DFT results

InAlSe₃ (space group P6₁, no. 169) by r2SCAN+rVV10 → theoretical VBM–CBM gap 2.14 eV
monolayer Sb2Te3 on Al(100) by r2SCAN+rVV10 → rigid work of separation 0.538 J/m², interface distance d 2.74 Å, contact work function 4.40 eV, E_vac(with sheet) − E_vac(without sheet) -0.0277 eV
ThOS(001) (P4/nmm)/GaP(100) (F4̄3m) by r2SCAN+rVV10 → W_sep 0.909 J/m², shortest nearest-neighbour distance across the interface 2.58 Å, interface dipole -0.0999 eV
amorphous Al₂O₃–Ni₃Cu interface by DFT-r2SCAN (remark: a learned potential made the glass; this method failed a lab check: effective work function on HfO₂) → effective work function (EWF) 4.41 eV
BaNiO₃(112̄0) (P6₃/mmc)/CsF(100) (Fm3̄m) by r2SCAN+rVV10 → W_sep 0.727 J/m², shortest nearest-neighbour distance across the interface 2.62 Å, interface dipole 1.96 eV
HfO₂(100) (Pca2₁) deposited on LuNbO₄(010) (C2/c) by r2SCAN+rVV10 with HSE06 band edges → barrier height for holes going from HfO₂ to LuNbO₄ 0.122 eV, barrier height for electrons going from LuNbO₄ to HfO₂ 0.960 eV
ZrB₁₂(111) (Fm3̄m)/FePt(101) (P4/mmm) by r2SCAN+rVV10 → W_sep 4.81 J/m², shortest nearest-neighbour distance across the interface 2.17 Å, contact potential Vc 1.40 eV
F-43m CdS(110) on P63/mmc SrIn2P2(10-10) by r2SCAN+rVV10 with HSE06 band edges → barrier height for holes going from CdS to SrIn₂P₂ -2.42 eV, barrier height for electrons going from SrIn₂P₂ to CdS -1.32 eV
VTc(111) (Pm3̄m)/BaMoO₄(101) (I4₁/a) by r2SCAN+rVV10 (remark: this method failed a lab check: work of separation) → W_sep 1.48 J/m²
Li₂O(111) (Fm3̄m) contacted by NbN(100) (Fm3̄m) by r2SCAN+rVV10 with HSE06 band edges (remark: this method failed a lab check: a barrier's change between two metals on one substrate) → electron barrier height 3.16 eV, hole barrier height 3.51 eV
Pnma BeAl2O4(101) on Pna21 ZnSiN2(010) by r2SCAN+rVV10 with HSE06 band edges → barrier height for holes going from BeAl₂O₄ to ZnSiN₂ -1.36 eV, barrier height for electrons going from ZnSiN₂ to BeAl₂O₄ 2.17 eV
AlAs/In₀.₅Ga₀.₅P, (001) orientation, at the in-plane lattice constant of GaAs by HSE06 with spin–orbit coupling → barrier height for electrons going from AlAs to In₀.₅Ga₀.₅P 0.0530 eV, barrier height for holes going from AlAs to In₀.₅Ga₀.₅P -0.0844 eV, theoretical Eg(AlAs) 1.97 eV, theoretical Eg(In₀.₅Ga₀.₅P) 1.94 eV